Calculations on Cl/InP(110) with 16.3 Cl atoms nm⁻² adsorbed on the originally clean surface (surface unit cell of 1.47 nm²) with r2SCAN+rVV10 (remark: a rebuilt layer, which a real surface needn't reach; from a provisional projection) yield an average Cl–P ICOHP of added Cl bonded to 1 P of -6.52 eV and a mean Cl-P bond order (ICOBI) for added Cl bonded to 1 P of 0.92.